Ba₂Pd₆GaB (#166) by DFT (r2SCAN) → EFG Vzz (B) 0.00 ×10²¹ V/m²
Pt₄Zn (#87) by DFT (r2SCAN) → EFG Vzz (Zn) 0.74 ×10²¹ V/m², asymmetry parameter of the electric field gradient at Zn 0.00, abs(CQ) for Zn 2.19 MHz, highest nuclear quadrupole resonance frequency of zinc 0.656 MHz
TaWMo₂ (#123) by DFT (r2SCAN) → EFG Vzz (Mo) 0.21 ×10²¹ V/m², asymmetry parameter of the electric field gradient at Mo 0.00, abs(CQ) for Mo 0.110 MHz, highest nuclear quadrupole resonance frequency of molybdenum 0.033 MHz
C16H15ClN4O2 (P-1) by r2SCAN+rVV10 → EFG Vzz (Cl) 34.6 ×10²¹ V/m², asymmetry parameter of the electric field gradient at Cl 0.13, abs(CQ) for Cl 68.4 MHz, highest nuclear quadrupole resonance frequency of chlorine 34.3 MHz
Y₆CoCl₁₀ (#2) by r2SCAN+rVV10 → EFG Vzz (Co) 10.8 ×10²¹ V/m², asymmetry parameter of the electric field gradient at Co 0.05, abs(CQ) for Co 110 MHz, highest nuclear quadrupole resonance frequency of cobalt 23.5 MHz
Ga₂Te₂S (#9) by r2SCAN+rVV10 → EFG Vzz (S) -10.9 ×10²¹ V/m², asymmetry parameter of the electric field gradient at S 0.26, abs(CQ) for S 18.3 MHz, highest nuclear quadrupole resonance frequency of sulfur 9.27 MHz
Be₂MnF₆ (#15) by r2SCAN+U → EFG Vzz (Be) -0.17 ×10²¹ V/m², asymmetry parameter of the electric field gradient at Be 0.99, abs(CQ) for Be 0.217 MHz, highest nuclear quadrupole resonance frequency of beryllium 0.125 MHz, EFG Vzz (Mn) -2.01 ×10²¹ V/m², asymmetry parameter of the electric field gradient at Mn 0.82
La₂NiGaSi₂ (#44) by DFT (r2SCAN) → EFG Vzz (Ni) 7.78 ×10²¹ V/m², asymmetry parameter of the electric field gradient at Ni 0.25, abs(CQ) for Ni 30.5 MHz, highest nuclear quadrupole resonance frequency of nickel 15.4 MHz, EFG Vzz (Ga) 2.03 ×10²¹ V/m², asymmetry parameter of the electric field gradient at Ga 0.46
SrSc2Te4 (Pnma) by r2SCAN+rVV10 → EFG Vzz (Sr) 0.43 ×10²¹ V/m², asymmetry parameter of the electric field gradient at Sr 0.91, abs(CQ) for Sr 3.17 MHz, highest nuclear quadrupole resonance frequency of strontium 0.490 MHz
La₂Ag₃InAl₄ (#115) by DFT (r2SCAN) → EFG Vzz (La) 6.78 ×10²¹ V/m², asymmetry parameter of the electric field gradient at La 0.46, abs(CQ) for La 33.8 MHz, highest nuclear quadrupole resonance frequency of lanthanum 7.08 MHz, EFG Vzz (In) -9.40 ×10²¹ V/m², asymmetry parameter of the electric field gradient at In 0.00
Ti₃GaC (#59) by DFT (r2SCAN) → EFG Vzz (Ga) 10.2 ×10²¹ V/m², asymmetry parameter of the electric field gradient at Ga 0.24, abs(CQ) for Ga 42.0 MHz, highest nuclear quadrupole resonance frequency of gallium 21.2 MHz, EFG Vzz (C) -0.35 ×10²¹ V/m², asymmetry parameter of the electric field gradient at C 0.96
MgRu₃B₄ (#63) by DFT (r2SCAN) → EFG Vzz (Mg) 1.01 ×10²¹ V/m², asymmetry parameter of the electric field gradient at Mg 0.28, abs(CQ) for Mg 4.85 MHz, highest nuclear quadrupole resonance frequency of magnesium 1.43 MHz
MgHfIn (#194) by DFT (r2SCAN) → EFG Vzz (Mg) 0.97 ×10²¹ V/m², asymmetry parameter of the electric field gradient at Mg 0.00, abs(CQ) for Mg 4.65 MHz, highest nuclear quadrupole resonance frequency of magnesium 1.40 MHz, EFG Vzz (Hf) -32.9 ×10²¹ V/m², asymmetry parameter of the electric field gradient at Hf 0.00
La2RhPd3Sn2 (P3m1) by DFT (r2SCAN) → EFG Vzz (Rh) 6.66 ×10²¹ V/m², asymmetry parameter of the electric field gradient at Rh 0.00
Zr6CuIn2 (P-62m) by DFT (r2SCAN) → EFG Vzz (Cu) 5.85 ×10²¹ V/m², asymmetry parameter of the electric field gradient at Cu 0.00, abs(CQ) for Cu 31.1 MHz, highest nuclear quadrupole resonance frequency of copper 15.6 MHz, EFG Vzz (In) 17.0 ×10²¹ V/m², asymmetry parameter of the electric field gradient at In 0.00
TiCo₂Zn (#123) by DFT (r2SCAN) → EFG Vzz (Ti) 2.08 ×10²¹ V/m², asymmetry parameter of the electric field gradient at Ti 0.00, abs(CQ) for Ti 12.4 MHz, highest nuclear quadrupole resonance frequency of titanium 2.66 MHz, EFG Vzz (Co) -2.01 ×10²¹ V/m², asymmetry parameter of the electric field gradient at Co 0.00
Y3PdIn3Si2 (P-62m) by DFT (r2SCAN) → EFG Vzz (In) -10.0 ×10²¹ V/m², asymmetry parameter of the electric field gradient at In 0.01, abs(CQ) for In 187 MHz, highest nuclear quadrupole resonance frequency of indium 31.1 MHz, EFG Vzz (Si) -3.96 ×10²¹ V/m², asymmetry parameter of the electric field gradient at Si 0.00
Rb₂AgBrCl₃ (#38) by r2SCAN+rVV10 → EFG Vzz (Br) 35.5 ×10²¹ V/m², asymmetry parameter of the electric field gradient at Br 0.08, abs(CQ) for Br 265 MHz, highest nuclear quadrupole resonance frequency of bromine 133 MHz
KCaMnBr₆ (#163) by r2SCAN+U+rVV10 → EFG Vzz (Br) 25.7 ×10²¹ V/m², asymmetry parameter of the electric field gradient at Br 0.37, abs(CQ) for Br 192 MHz, highest nuclear quadrupole resonance frequency of bromine 97.9 MHz
ZnInGaTe2Se2 (P1) by r2SCAN+rVV10 → EFG Vzz (Zn) -0.80 ×10²¹ V/m², asymmetry parameter of the electric field gradient at Zn 0.48, abs(CQ) for Zn 2.37 MHz, highest nuclear quadrupole resonance frequency of zinc 0.683 MHz, EFG Vzz (In) 0.73 ×10²¹ V/m², asymmetry parameter of the electric field gradient at In 0.55
ordered Zr₀.₅Ti₀.₅Zn₂ (#47) by DFT (r2SCAN) → EFG Vzz (Zr) -11.2 ×10²¹ V/m², asymmetry parameter of the electric field gradient at Zr 0.02, abs(CQ) for Zr 47.7 MHz, highest nuclear quadrupole resonance frequency of zirconium 14.3 MHz, EFG Vzz (Ti) -5.84 ×10²¹ V/m², asymmetry parameter of the electric field gradient at Ti 0.06
TlNiBr₃ (#62) by r2SCAN+U+rVV10 → EFG Vzz (Tl) -5.85 ×10²¹ V/m², asymmetry parameter of the electric field gradient at Tl 0.24, EFG Vzz (Ni) -1.75 ×10²¹ V/m², asymmetry parameter of the electric field gradient at Ni 0.05, abs(CQ) for Ni 6.87 MHz, highest nuclear quadrupole resonance frequency of nickel 3.44 MHz
Ca₃Ni₂Ge₃ (#63) by DFT (r2SCAN) → EFG Vzz (Ni) 1.90 ×10²¹ V/m², asymmetry parameter of the electric field gradient at Ni 0.35, abs(CQ) for Ni 7.46 MHz, highest nuclear quadrupole resonance frequency of nickel 3.80 MHz
NbMnPd₄ (#12) by DFT (r2SCAN) → EFG Vzz (Nb) 1.97 ×10²¹ V/m², asymmetry parameter of the electric field gradient at Nb 0.92, abs(CQ) for Nb 15.2 MHz, highest nuclear quadrupole resonance frequency of niobium 2.36 MHz, EFG Vzz (Mn) 2.26 ×10²¹ V/m², asymmetry parameter of the electric field gradient at Mn 0.77